* B diffusion along the Σ9 (221)[1-10] symmetric tilt grain boundary in bcc W: r²SCAN (remark: this method missed its lab check) energy of substitutional B relative to the lowest-energy B configuration there 0.00 eV, interstitial B energy relative to the most stable B site there 0.06 eV